According to ωB97X-D3(BJ), the gas-phase silylation NbH3Cp2 + SiH4 → NbH3(SiH3)Cp + CpH has a Nb–C interatomic distance for the bond that reacts in the first reactant of 2.37 Å, a Nb-C Mayer BO (reacting bond, reactant 1) of 2.02, a Hirshfeld charge of Nb in the first reactant of 0.41 e, a H–Si bond length (reacting bond, second reactant) of 1.48 Å and a Mayer bond order of the second reactant's reacting hydrogen–silicon bond of 0.96.